MnCo4InGa2 in Pmmm was studied in DFT-PBEsol, where its formation energy equals -0.11 eV per atom.

Within MACE-MPA-0 (machine-learned potential), Zr2Ag3 in P4/nmm is found to have a formation energy of -0.07 eV per atom.

YRu2AsSi in I4mm was studied in DFT (r2SCAN), where its formation energy equals -0.95 eV per atom.

Ag2B2SSe3 in C2 was studied in TM, where its formation energy equals -0.09 eV per atom.

Within DFT-PBEsol, Sr3CaZn2N3Cl3 in Cm is found to have a formation energy of -1.18 eV per atom.

Mg2ZrS2O2 in Cm was studied in DFT-PBEsol, where its formation energy equals -2.14 eV per atom.

Cu4Ta3NbO12 in C2 was studied in DFT (r2SCAN), where its formation energy equals -2.24 eV per atom.

Within SOGGA, ordered GaAs0.2Sb0.8 in Cm is found to have a formation energy of -0.11 eV per atom.

Within DFT-PBEsol, Ag2AlBS4 in I-4 is found to have a formation energy of -0.53 eV per atom.

Sc3AlO in Pmmm was studied in DFT-PBEsol, where its formation energy equals -1.44 eV per atom.

Sc5Te in P4/mmm was studied in hybrid DFT (HSE06) (remark: doubtful: it includes the strain energy of another functional's geometry), where its formation energy equals -0.42 eV per atom.

Within hybrid DFT (HSE06), ordered In0.5Al0.5S in I212121 (remark: doubtful: it includes the strain energy of another functional's geometry) is found to have a formation energy of -0.75 eV per atom.

Au3InSb2 in I4/mmm was studied in hybrid DFT (HSE06), where its formation energy equals -0.06 eV per atom.

Ga2SbS4 in I4/m was studied in LAK (remark: doubtful: it includes the strain energy of another functional's geometry), where its formation energy equals -0.58 eV per atom.

Within DFT-PBEsol, Zr4Al3 in P6/mmm is found to have a formation energy of -0.47 eV per atom.

In4Al4NAs7 in R3m was studied in DFT (r2SCAN), where its formation energy equals -0.43 eV per atom.

ScHfRuNi in F-43m was studied in MACE-MPA-0 (machine-learned potential), where its formation energy equals -0.60 eV per atom.

Within DFT (r2SCAN), Zr3Ru2NbN6 in P3m1 is found to have a formation energy of -1.07 eV per atom.

Within hybrid DFT (HSE06), InAsO3 in R3m is found to have a formation energy of -1.43 eV per atom.

Ta5Ni2 in I4/mmm was studied in hybrid DFT (HSE06), where its formation energy equals -0.12 eV per atom.

Within SevenNet-l3i5 (machine-learned potential), Rb5NaSOTe in P4mm is found to have a formation energy of -0.98 eV per atom.

TaTi3Ge2 in I4mm was studied in optB88-vdW, where its formation energy equals -0.46 eV per atom.

Within hybrid DFT (HSE06), MgLaAgIn in F-43m (remark: doubtful: it includes the strain energy of another functional's geometry) is found to have a formation energy of -0.42 eV per atom.

BaRh2As in R-3m was studied in optB88-vdW, where its formation energy equals -0.57 eV per atom.